Calculated properties

Within r²SCAN, Na2Tm2US6 (space group C2/m) is found to have an average Bader volume per Na atom of 9.6 Å3, an average Bader volume per Tm atom of 14.4 Å3, an average Bader volume per U atom of 19.5 Å3 and an average Bader volume per S atom of 33.3 Å3.

Y2Rh5CuSi2 (space group P4/mbm) was studied in r²SCAN, where its average Bader volume per Y atom equals 13.6 Å3, its average Bader volume per Rh atom equals 19.1 Å3, its average Bader volume per Cu atom equals 13.7 Å3 and its average Bader volume per Si atom equals 10.7 Å3.

NiPd2Te4 (space group C2/m) was studied in r²SCAN, where its average Bader volume per Ni atom equals 12.4 Å3, its average Bader volume per Pd atom equals 18.1 Å3 and its average Bader volume per Te atom equals 26.8 Å3.

CsSnSeS2 (space group P-1) was studied in r2SCAN+rVV10, where its average Bader volume per Cs atom equals 38.1 Å3, its average Bader volume per Sn atom equals 17.2 Å3, its average Bader volume per Se atom equals 33.0 Å3 and its average Bader volume per S atom equals 33.5 Å3.

Within r²SCAN, BaNiPdSn2 (space group I-4m2) is found to have an average Bader volume per Ba atom of 27.1 Å3, an average Bader volume per Ni atom of 18.4 Å3, an average Bader volume per Pd atom of 23.1 Å3 and an average Bader volume per Sn atom of 26.9 Å3.

Within r²SCAN, RbNaInF5 (space group C2/c) is found to have an average Bader volume per Rb atom of 27.1 Å3, an average Bader volume per Na atom of 9.2 Å3, an average Bader volume per In atom of 11.2 Å3 and an average Bader volume per F atom of 18.2 Å3.

Within r²SCAN, YIrPtSi2 (space group P4/nmm) is found to have an average Bader volume per Y atom of 14.5 Å3, an average Bader volume per Ir atom of 22.0 Å3, an average Bader volume per Pt atom of 25.5 Å3 and an average Bader volume per Si atom of 10.9 Å3.

Within r²SCAN, Pd6AuSn (space group P4/mmm) is found to have an average Bader volume per Pd atom of 15.6 Å3, an average Bader volume per Au atom of 17.6 Å3 and an average Bader volume per Sn atom of 15.1 Å3.

HfNiPd2 (space group P4/mmm) was studied in r²SCAN, where its average Bader volume per Hf atom equals 12.3 Å3, its average Bader volume per Ni atom equals 13.1 Å3 and its average Bader volume per Pd atom equals 16.9 Å3.

Within r²SCAN, La2AlSn (space group Amm2) is found to have an average Bader volume per La atom of 27.6 Å3, an average Bader volume per Al atom of 29.1 Å3 and an average Bader volume per Sn atom of 40.1 Å3.

Within r²SCAN, LaCuON (space group P4/nmm) is found to have an average Bader volume per La atom of 19.0 Å3, an average Bader volume per Cu atom of 11.0 Å3, an average Bader volume per O atom of 13.1 Å3 and an average Bader volume per N atom of 14.6 Å3.

K2LiNpS4 (space group P2/m) was studied in r²SCAN, where its average Bader volume per K atom equals 20.9 Å3, its average Bader volume per Li atom equals 4.1 Å3, its average Bader volume per Np atom equals 18.5 Å3 and its average Bader volume per S atom equals 33.3 Å3.

Sr2NiCu6Zn (space group C2/m) was studied in r²SCAN, where its average Bader volume per Sr atom equals 19.6 Å3, its average Bader volume per Ni atom equals 18.6 Å3, its average Bader volume per Cu atom equals 17.5 Å3 and its average Bader volume per Zn atom equals 19.1 Å3.

Within r²SCAN, Sc2MgCu2 (space group P4/mbm) is found to have an average Bader volume per Sc atom of 12.4 Å3, an average Bader volume per Mg atom of 9.7 Å3 and an average Bader volume per Cu atom of 28.2 Å3.

Within r²SCAN, Cs2Ac2Ti3O10 (space group I4/mmm) is found to have an average Bader volume per Cs atom of 31.7 Å3, an average Bader volume per Ac atom of 19.7 Å3, an average Bader volume per Ti atom of 7.0 Å3 and an average Bader volume per O atom of 13.0 Å3.

Within r²SCAN, Y4Ge2C (space group Cmce) is found to have an average Bader volume per Y atom of 16.9 Å3, an average Bader volume per Ge atom of 40.9 Å3 and an average Bader volume per C atom of 18.0 Å3.

Within r²SCAN, Mg3Al5 (space group P63/mmc) is found to have an average Bader volume per Mg atom of 7.8 Å3 and an average Bader volume per Al atom of 26.7 Å3.

Within r²SCAN, Pd4Pt2Bi (space group C2/m) is found to have an average Bader volume per Pd atom of 15.4 Å3, an average Bader volume per Pt atom of 17.2 Å3 and an average Bader volume per Bi atom of 17.9 Å3.

C19H13Br2N3O2 (space group C2/c) was studied in r2SCAN+rVV10, where its average Bader volume per C atom equals 10.0 Å3, its average Bader volume per H atom equals 5.9 Å3, its average Bader volume per O atom equals 17.8 Å3, its average Bader volume per N atom equals 13.0 Å3 and its average Bader volume per Br atom equals 37.9 Å3.

RbCO3 (space group C2/c) was studied in r²SCAN, where its average Bader volume per Rb atom equals 25.8 Å3, its average Bader volume per C atom equals 3.5 Å3 and its average Bader volume per O atom equals 16.0 Å3.

SrCa2Ni (space group Cmcm) was studied in r2SCAN+rVV10, where its average Bader volume per Sr atom equals 28.0 Å3, its average Bader volume per Ca atom equals 26.4 Å3 and its average Bader volume per Ni atom equals 48.8 Å3.

Within r²SCAN, ZrCu2Zn (space group Fm-3m) is found to have an average Bader volume per Zr atom of 13.7 Å3, an average Bader volume per Cu atom of 15.2 Å3 and an average Bader volume per Zn atom of 14.3 Å3.

ordered Ba0.25Sr0.25Ca0.5 (space group P4mm) was studied in r²SCAN, where its average Bader volume per Ba atom equals 49.1 Å3, its average Bader volume per Sr atom equals 48.4 Å3 and its average Bader volume per Ca atom equals 55.2 Å3.

La3Pd2AgIn3 (space group P-62m) was studied in r²SCAN, where its average Bader volume per La atom equals 23.1 Å3, its average Bader volume per Pd atom equals 26.4 Å3, its average Bader volume per Ag atom equals 23.0 Å3 and its average Bader volume per In atom equals 25.9 Å3.

Ba3Sb2S7 (space group C2/c) was studied in r2SCAN+rVV10, where its average Bader volume per Ba atom equals 26.2 Å3, its average Bader volume per Sb atom equals 27.4 Å3 and its average Bader volume per S atom equals 30.2 Å3.

Within r²SCAN, Nb2Ru2In (space group Cmcm) is found to have an average Bader volume per Nb atom of 14.4 Å3, an average Bader volume per Ru atom of 18.6 Å3 and an average Bader volume per In atom of 16.2 Å3.

Within r²SCAN, La2Pd3Cu2 (space group Cmcm) is found to have an average Bader volume per La atom of 21.5 Å3, an average Bader volume per Pd atom of 22.8 Å3 and an average Bader volume per Cu atom of 15.1 Å3.

Within r²SCAN, CoNi7 (space group P-6m2) is found to have an average Bader volume per Co atom of 10.3 Å3 and an average Bader volume per Ni atom of 10.6 Å3.

CuFeF5 (space group P-1) was studied in r2SCAN+U, where its average Bader volume per Cu atom equals 10.8 Å3, its average Bader volume per Fe atom equals 7.1 Å3 and its average Bader volume per F atom equals 14.4 Å3.

Within r²SCAN, PtTi6N4 (space group Cmcm) is found to have an average Bader volume per Pt atom of 24.9 Å3, an average Bader volume per Ti atom of 9.0 Å3 and an average Bader volume per N atom of 11.7 Å3.

Y2Pt3AgGe4 (space group P-4m2) was studied in r²SCAN, where its average Bader volume per Y atom equals 16.0 Å3, its average Bader volume per Pt atom equals 23.9 Å3, its average Bader volume per Ag atom equals 18.4 Å3 and its average Bader volume per Ge atom equals 16.3 Å3.

Y2MgCo2 (space group Cmmm) was studied in r²SCAN, where its average Bader volume per Y atom equals 18.3 Å3, its average Bader volume per Mg atom equals 23.1 Å3 and its average Bader volume per Co atom equals 24.5 Å3.